Computed values

crystal	space group	case	method	remark	formation energy [eV]
Ge13Si3	Cm	neutral Si vacancy (site 1 of 2), 32-atom cell, Ge-rich	optB88-vdW	doubtful: it includes the strain energy of another functional's geometry	1.71